Within rev-vdW-DF2, the surface reaction Si₂H₆(ads) → 2 SiH₃(ads) on Si-terminated tetragonal MoSi₂(112) with 5.6 I per nm² coadsorbed (cell cross-section 1.24 nm^2) (remark: this method missed its lab check on clean surfaces' barriers; the surface itself rearranges; the barrier may be far too high, as the path may not begin at the reactant's lowest pose; the layer rearranges into a higher form than its reference, and a lower one may exist; the search may have missed a lower arrangement of the layer) is found to have an activation barrier from the adsorbed reactant of 1.71 eV and a reverse activation barrier from the separately adsorbed products of 1.70 eV. the reaction Hf(HCl)(NH2)Cl* → Hf(NH2)Cl* + HCl* on Hf/N-terminated HfN(100) was studied in optB88-vdW//rev-vdW-DF2 (remark: the same calculation in rev-vdW-DF2 missed its lab check; freeing the products takes more than this barrier; a reactant or product has no intact minimum; further bonds break past the saddle), where its activation barrier from the adsorbed reactant equals 0.15 eV. Within RPBE//rev-vdW-DF2, the elementary step OH* → H* + O* on C/Rh(211) (C precoverage 7.5 nm⁻²) (cell cross-section 1.07 nm^2) (remark: the surface itself rearranges; the search may have missed a lower arrangement of the layer; may include a further rebuilding of the surface) is found to have an activation barrier from the adsorbed reactant of 1.40 eV, a reverse activation barrier from the separately adsorbed products of 1.16 eV and an energy of the transition state less that on the clean surface, both relative to the gas of 0.63 eV. Within r2SCAN+rVV10//rev-vdW-DF2, HCOOH* → HCO* + OH* on Mo(110) precovered with 10.7 O atoms/nm² (cell cross-section 1.12 nm^2) (remark: the same calculation in rev-vdW-DF2 missed its lab check on clean surfaces' barriers; the layer rearranges into a lower form than its reference; the layer has a lower arrangement that the search missed; the barrier may be far too high, as the path may not begin at the reactant's lowest pose; counts from the reactant's rearranged layer; the top may be too high, as its layer is in a higher form than the reactant's) is found to have an activation barrier from the adsorbed reactant of 0.49 eV. the reaction CH2CCHN* → CH2CCN* + H* on Al/Cu-terminated θ-CuAl2(101) was studied in RPBE//rev-vdW-DF2 (remark: the surface itself rearranges), where its activation barrier from the adsorbed reactant equals 1.37 eV. the reaction Ir(EtCp)(cod)* → Ir(cyclo[C(CH2CH2)CHCHCHCH])(cod)* + H* on Ir(100) (cod: 1,5-cyclooctadiene) was studied in optB88-vdW//rev-vdW-DF2 (remark: the same calculation in rev-vdW-DF2 missed its lab check), where its activation barrier from the adsorbed reactant equals 0.68 eV and its energy of the transition state relative to the gas-phase reactant equals -1.15 eV. Within RPBE//rev-vdW-DF2, the reaction Si2H6* → SiH3SiH2* + H* on Ni/Si-terminated NiSi(111) precovered with 6.9 Cl per nm² (1.16 nm² cell) (remark: the surface itself rearranges; the reactant is unbound in this method, so this means little) is found to have an activation barrier from the adsorbed reactant of 0.31 eV. Within optB88-vdW//rev-vdW-DF2, the reaction TaBr5* → TaBr4* + Br* on Si-terminated TaSi2(10-12) precovered with 11.8 Si per nm² (1.53 nm² cell) (remark: the same calculation in rev-vdW-DF2 missed its lab check on clean surfaces' barriers; the top lies below the separated reactants or products) is found to have an activation barrier from the adsorbed reactant of -0.01 eV and an energy of the transition state relative to the gas-phase reactant of -1.52 eV. surface decomposition of CH₂NH₂* to CH₂NH* + H* on the Al termination of Ni₂Al₃(10-11) was studied in optB88-vdW//rev-vdW-DF2 (remark: the same calculation in rev-vdW-DF2 missed its lab check), where its activation barrier from the adsorbed reactant equals 1.01 eV. Within RPBE//rev-vdW-DF2, the reaction AlH3(N(CH3)3)* → AlH3* + N(CH3)3* on Ru(0001) precovered with 2.5 acac per nm² (1.59 nm² cell, acac: acetylacetonate) (remark: the barrier may be too high, as the path starts above the reactants' lowest state; only an estimate, as no saddle converged) is found to have an activation barrier from the adsorbed reactant of 1.21 eV and an energy of the transition state relative to the gas-phase reactant of -0.39 eV. the reaction SiH2Cl2* → SiHCl2* + H* on Si-terminated Mo3Si(110) precovered with 14.8 F per nm² (1.35 nm² cell) was studied in optB88-vdW//rev-vdW-DF2 (remark: the same calculation in rev-vdW-DF2 missed its lab check on clean surfaces' barriers; the surface itself rearranges; the layer rearranges into a lower form than its reference; it may split as it lands; the layer has a lower arrangement that the search missed; counts from the reactant's rearranged layer; may include a further rebuilding of the surface), where its activation barrier from the adsorbed reactant equals 1.59 eV. Within RPBE//rev-vdW-DF2, HCN* dissociation to CH* + N* over N-precovered (12.1 nm⁻²), Si-terminated tetragonal WSi₂(112) (cell cross-section 1.24 nm^2) (remark: the surface itself rearranges; the layer rearranges into a lower form than its reference; the layer has a lower arrangement that the search missed; the barrier may be too high, as the path starts above the reactants' lowest state; the saddle has no imaginary mode on a rigid slab; counts from the reactant's rearranged layer; the top may be too high, as its layer is in a higher form than the reactant's; may include a further rebuilding of the surface; a lower path, on which other bonds change too, may exist; the barrier may be too low, as DFT didn't follow the whole path) is found to have an activation barrier from the adsorbed reactant of 2.14 eV. breakdown of Zn(C₂H₅)₂ already adsorbed on tungsten (110) into Zn(C₂H₅)* and C₂H₅* was studied in RPBE//rev-vdW-DF2 (remark: it probably has a faster way to split; the top lies below the separated reactants or products), where its activation barrier from the adsorbed reactant equals -0.01 eV and its energy of the transition state relative to the gas-phase reactant equals -0.58 eV. the loss of one H atom from adsorbed CH₂ to the Al/Ru-terminated RuAl(110) surface, leaving CH* and H* was studied in rev-vdW-DF2 (remark: this method missed its lab check), where its activation barrier from the adsorbed reactant equals 0.20 eV. Within rev-vdW-DF2, the reaction Si2Cl6* → SiCl2SiCl3* + Cl* on Si-terminated NbSi2(10-12) precovered with 5.2 Br per nm² (1.53 nm² cell) (remark: this method missed its lab check on clean surfaces' barriers; the surface itself rearranges; DFT didn't follow the whole path) is found to have an activation barrier from the adsorbed reactant of 0.94 eV. surface decomposition of SiH₃I* to SiH₃* + I* on the Si termination of Mo₅Si₃(110) was studied in rev-vdW-DF2 (remark: this method missed its lab check; it probably has a faster way to split; only an estimate, as no saddle converged), where its activation barrier from the adsorbed reactant equals 0.33 eV and its energy of the transition state relative to the gas-phase reactant equals -1.09 eV.